Computed values

Compound, System, Theory, Remark, Result
TiN(100) (clean surface), "reaction Ru(EtCp)(NC4H4) → C11H12NRu* + H* (by C-H scission, on the surface's metal atoms; Ru(EtCp)(NC4H4) = (ethylcyclopentadienyl)(pyrrolyl)ruthenium) at a full inhibitor layer of bis(dimethylamino)dimethylsilane (bound by SiMe2(NMe2)2 → SiC4H12N* + C2H6N*; 1.1 per nm²), less one molecule per cell,, 1.78 nm² cell, gas at 10 Pa", transition-state theory on rev-vdW-DF2//r2SCAN+rVV10, not checked against measurements; with estimated vibrations, Arrhenius activation energy of the reaction from the adsorbed state (250 °C) 1.82 eV; log10 of the rate constant of the reaction from the adsorbed state in s⁻¹ (250 °C) -4.5; log10 of the reaction probability per collision (250 °C) -0.1
amorphous HfO2 with 6.7 OH per nm², "reaction O-H* + ZrCp(NMe2)3 → O-Zr(C5H5)(NMe2)2* + HNMe2 (ZrCp(NMe2)3 = (cyclopentadienyl)tris(dimethylamido)zirconium) at a full inhibitor layer of butanethiol (bound by BuSH + OH* → C4H9S* + H2O; 3.3 per nm²), less one molecule per cell,, 1.19 nm² cell, gas at 10 Pa", transition-state theory on r2SCAN+rVV10, not checked against measurements; an unconfirmed saddle; one patch of a glass that a learned potential made; with estimated vibrations, Arrhenius activation energy of the reaction from the adsorbed state (250 °C) 0.33 eV; log10 of the prefactor of the reaction from the adsorbed state in s⁻¹ (250 °C) 10.4; log10 of the rate constant of the reaction from the adsorbed state in s⁻¹ (250 °C) 7.2; log10 of the reverse rate constant in s⁻¹ (250 °C) 6.7; log10 of the reaction probability per collision (250 °C) -3.2